First-principles data

We ran rVV10 on Al₂B₂N₃As (Pmm2) (at 8 GPa) and found that its maximum first-shell As–neighbour separation r_max is 2.002 Å and its volumetric strain is -16.29 %. When Li₂AsPS₆ (Cm) (+2% biaxial strain in the (100) plane) is calculated with r2SCAN, the maximum first-shell As–neighbour separation r_max is 2.265 Å and the out-of-plane strain ε⊥ for the (100) orientation is -0.706 %. When Ga3PAs2 (Cm) (-1% uniaxial strain along [010]) is calculated with PBE, the maximum first-shell As–neighbour separation r_max is 2.493 Å and the ⟨ε⊥⟩ is 0.214 %. When In₂AlPAs₂ (Imm2) is calculated with r2SCAN, the maximum first-shell As–neighbour separation r_max is 2.639 Å.